Computed values

HSE06 with r2SCAN's spin-orbit shift run on MoTeS/HfSe2 heterobilayer finished: theoretical energy gap of HfSe2 = 1.13 eV, theoretical energy gap of MoTeS = 1.49 eV
HSE06 with r2SCAN's spin-orbit shift run on CdCl2/WSi2N4 heterobilayer finished: theoretical energy gap of WSi2N4 = 2.73 eV, theoretical energy gap of CdCl2 = 5.39 eV
HSE06 with r2SCAN's spin-orbit shift run on CaFI/BiClTe heterobilayer finished: theoretical energy gap of BiClTe = 1.54 eV, theoretical energy gap of CaFI = 5.25 eV
HSE06 with r2SCAN's spin-orbit shift run on MgI2/MoS2 heterobilayer finished: theoretical energy gap of MoS2 = 2.07 eV, theoretical energy gap of MgI2 = 4.25 eV
HSE06 with r2SCAN's spin-orbit shift run on TeO2 on HfS2 finished: theoretical energy gap of HfS2 = 2.01 eV, theoretical energy gap of TeO2 = 3.67 eV
HSE06 with r2SCAN's spin-orbit shift run on ZnPS3/PtSe2 heterobilayer finished: theoretical energy gap of PtSe2 = 1.74 eV, theoretical energy gap of ZnPS3 = 3.43 eV
HSE06 with r2SCAN's spin-orbit shift run on WS2/arsenene heterobilayer finished: theoretical energy gap of arsenene = 2.12 eV, theoretical energy gap of WS2 = 2.04 eV
HSE06 with r2SCAN's spin-orbit shift run on MgCl2/In2Se3-oct heterobilayer finished: theoretical energy gap of In2Se3-oct = 1.50 eV, theoretical energy gap of MgCl2 = 7.44 eV